hexagonal AgHgAlGaO4 (space group #187), (2+2) SL | SevenNet-l3i5 (machine-learned potential) | elastic constant C44 12.15 GPa | Poisson's ratio (Hill average) 0.357
Ta2Mo3W3 (space group Pmmm), 1 + 1 superlattice | HSE06 | calculated band gap 0.00 eV
Cd4S2SeTe (space group I-4) | Stillinger-Weber (force field) | shear modulus (Hill average) 31.74 GPa | Young's modulus (Hill average) 79.63 GPa | elastic constant C11 88.99 GPa | elastic constant C12 36.68 GPa | elastic constant C13 36.82 GPa | elastic constant C33 87.77 GPa
cubic ScAgCuGa (space group #216) | HSE06 | highest zone-centre vibration of the computed cell 233.7 cm⁻¹ | Poisson's ratio (Hill average) 0.372